First-principles data

Task: estimate the r²SCAN result for RbLiAc2O4 (Cmcm).
Answer: electron effective mass 0.47 electron masses

Task: estimate the r²SCAN result for RaNi2S4 (P21/m).
Answer: electron effective mass 1.40 electron masses

Task: estimate the r2SCAN+rVV10 result for C3H16F7N (P63).
Answer: electron effective mass 0.80 electron masses

Task: estimate the r2SCAN+rVV10 result for orthorhombic HfMgBa₂S₅ (Cmc2₁).
Answer: electron effective mass 0.55 electron masses